Nb2 Tl1 (I4/mmm, no. 139)
functional: rSCAN
volume per atom: 19.7 A^3/atom

Br2 I1 In1 (P63/mmc, no. 194)
functional: r2SCAN
volume per atom: 47.8 A^3/atom